Simulation summary

crystal, case, method, remark, transition-state energy relative to the adsorbed reactant [eV]
reaction Al(hfac)* → Al* + hfac* on Cu(111), hfac: hexafluoroacetylacetonate, RPBE//rev-vdW-DF2, the top lies below the separated reactants or products, 2.68